We ran PBE0-D3(BJ)//ωB97X-D3(BJ) on the gas-phase ligand exchange Ru(CH3)Cp(CO)2 + AlCl3 → RuCpCl(CO)2 + Al(CH3)Cl2 (remark: not checked against measurements) and found that its reaction enthalpy at 298 K is 40.1 kJ/mol.
When Zn on In's site in bixbyite In2O3 (Ia-3) (C2-symmetric In site, charge +3, 2 unpaired electrons) is calculated with r2SCAN + T-matrix (remark: not checked against measurements; the defect's scattering is probably a little low; a charged defect's resonance can depend on the cell's size; leaves out scattering by the defect's spin or reorientation; rough, as an atom is too loosely held to be harmonic; sensitive to a small gap between the defect's levels), the lowest resonant phonon-scattering frequency (sharp or broad, from the scattering phase shifts) is 0.87 THz.
We ran HSE06 hybrid DFT on the (Ga_Si–Ga_Si) defect complex in Si (total magnetization (μB): 0 for q = 0, 1 for q = -1) (remark: such barriers missed their lab check, and real ones can be far lower) and found that its Marcus capture barrier (electron capture at charge 0) is 0.08 eV and its Marcus capture barrier (hole capture at charge -1) is 0.06 eV.
We ran r2SCAN meta-GGA on an O atom (bonded to 1 In and 3 Zn; 3.34 Å from the defect) at interstitial H (charge -1; as a hydroxyl; nearest metals Ga at 2.5 Å, Zn at 2.7 Å, Ga at 2.8 Å, Zn at 2.9 Å and In at 2.9 Å) in a-InGaZnO (In:Ga:Zn = 1:3:6) (remark: such values missed their lab check; a learned potential made the glass; metals trap two of the electrons, and in HSE06 such forms are almost never as stable as charge +1; includes a lasting rearrangement of the glass) and found that its quadrupole coupling C_Q of ¹⁷O is -2.24 MHz and its field-gradient asymmetry η is 0.61.
We ran r2SCAN meta-GGA on Cl substituting for Si at the coincidence interface of C54 TiSi2(001) with N-terminated TiN(111) (substituting for Si 2.1 Å from the interface plane, one solute atom per 1.38 nm², matched at 7:19 surface cells, rotated by 4.2°, TiN strained by -3.1% and -3.6%, with a the shortest axis and c the longest) (remark: not checked against measurements; an idealized interface, with no sites tried inside the TiN; may depend strongly on the coverage; the solute relaxes over 1 Å off that site) and found that its segregation energy from a substitutional site in bulk TiSi2 (negative if bound) is -1.31 eV.
When an ordered monolayer of the thiol C11H24OS (R-SH → RS* + H*, R = 11-hydroxyundecyl, H* on a surface anion) on adsorbate-free rutile-type TiO₂(110) (coverage 3.49 molecules nm⁻², 2 per surface cell) is calculated with r2SCAN+rVV10 on rev-vdW-DF2 geometries (remark: this kind of calculation missed its lab check; sensitive to the slab's thickness; such changes were mostly too negative; protons moved, so the layer isn't quite the equation's product), the change in work function on coating (the step in the vacuum level, with no band bending) is -1.34 eV.
When the (S_N–B_Ga) defect complex in GaN (charge +1, atom: S with 1 B at 2.08 Å and 3 Ga at 2.27 to 2.28 Å, part of the defect) is calculated with HSE06 ΔSCF on r2SCAN geometries (remark: such values missed their lab check, which had only other elements), the core-level S 2p binding-energy shift (relative to S on N's site at charge +1) is -0.14 eV.
When an O atom (bonded to 3 In; to 3 In and 1 Zn without the defect; 2.76 Å from the defect) at an O vacancy holding two H (charge 0; as two H on metals; the missing O was bonded to 1 In, 1 Ga and 2 Zn; nearest metals Ga at 1.6 Å, Zn at 1.9 Å, In at 2.5 Å, Zn at 2.7 Å and Zn at 3.4 Å) in a-InGaZnO (In:Ga:Zn = 4:2:3) is calculated with LAK on r2SCAN geometries (remark: such values missed their lab check; a learned potential made the glass), the quadrupole coupling C_Q of ¹⁷O is 4.06 MHz.
When Ni_Zn in ZnO (total magnetization (μB): 3 for q = +1, 2 for q = 0) is calculated with HISS + one-dimensional multiphonon theory with HSE06 coupling (remark: from an extrapolated curve; other routes probably dominate; such values missed their lab check badly, and real capture can be far faster), the direct multiphonon capture cross-section at 300 K (electron capture at charge +1) is 1.1e-20 cm².
When a shorted capacitor of polar (Pca21) Hf0.5Zr0.5O2 (001) between Si-ended CoSi2(001) electrodes (8 cation planes thick, ordered alloy, fluorite-type CoSi2 strained to fit the film, abrupt single-domain model, polarization counted from cubic fluorite, with 1/2 O added and 1/2 H added for each outermost cation at its top interface, polarized toward the top interface) is calculated with r2SCAN+rVV10 (remark: not checked against measurements; the electrode is strained by up to 5.1%; an electrode reconstructed), the out-of-plane zero-field polarization of the structure in the film's middle (counted from cubic fluorite) is 45.1 μC/cm², the electric displacement field in the film's middle is 42.4 μC/cm² and the out-of-plane strain in the film's middle (relative to the bulk at the same in-plane lattice) is 0.3 %.
When the reaction Ge-Se + HF → Ge-F + H-Se of one molecule with one Ge-Se bond in amorphous GeSe network (one bond selected for low E_product, r = 2.4 Å, θ(Ge–Se–Ge) = 94°, nearest neighbors of attacked Ge: 4 Se, of leaving Se: 2 Ge) is calculated with transition-state theory on r2SCAN+rVV10 (remark: not checked against measurements; a learned potential made the glass; other bonds change too; no tunnelling or back reaction), the log10 of the prefactor in s⁻¹ (including the zero-point term, 900 °C) is 12.7.
We ran r2SCAN meta-GGA on an O atom (bonded to 1 In, 1 Ga and 2 Zn; 2.99 Å from the defect) at an O vacancy holding one H (charge -1; as H on metal; the missing O was bonded to 2 In and 2 Zn; nearest metals Zn at 1.9 Å, In at 2.1 Å, Zn at 2.7 Å, In at 3.0 Å and Ga at 3.2 Å) in amorphous In-Ga-Zn oxide (In:Ga:Zn = 1:1:2) (remark: such values missed their lab check; a learned potential made the glass; metals trap two of the electrons, and in HSE06 such forms are almost never as stable as charge +1) and found that its quadrupole coupling C_Q of ¹⁷O is 2.02 MHz and its field-gradient asymmetry η is 0.52.
When N at a subsurface interstitial site of Rh(100) (least strongly bound atom of the N adlayer (5.2 nm⁻², 3 per cell), lowest-energy site at a depth of 2.15 to 4.3 Å, other adatoms remaining on the surface) is calculated with rev-vdW-DF2 (remark: this method missed its lab check on pure metals), the energy relative to N on the surface is 2.08 eV.
When Mg,Mo co-doped antipolar orthorhombic Pbca ZrO₂ with 3.12% Mg and 3.12% Mo on the cation sites (zero external stress, random alloy modelled by one Zr₃₀MgMoO₆₄ SQS) is calculated with r2SCAN+rVV10, the mean Bader charge of Mg is 1.78 e, the mean Bader charge of Zr is 2.69 e, the mean Bader charge of Mo is 2.85 e and the mean Bader charge of O is -1.33 e.
We ran HISS on substitutional Al on the Si site near the interface of SiO₂ on the polar faces of Al₀.₂₅Ga₀.₇₅N (a-SiO₂, 1.7 Å from interface 1 on metal-polar Al₀.₂₅Ga₀.₇₅N(0001), site with 4 O neighbours) (remark: one site in one model; involves a charge at which the stack's own anions bond to each other; the same calculation in HSE06 missed its lab check) and found that its effective correlation energy U (charge 0) is 0.20 eV.
When O on As's site in zinc-blende AlAs (F-43m) (net spin 0 μB at charge +1 and 1 μB at charge 0) is calculated with HSE06 hybrid DFT (remark: such barriers missed their lab check, and real ones can be far lower), the classical capture barrier from the configuration-coordinate curves (hole capture at charge 0) is 0.56 eV and the Marcus capture barrier (hole capture at charge 0) is 0.52 eV.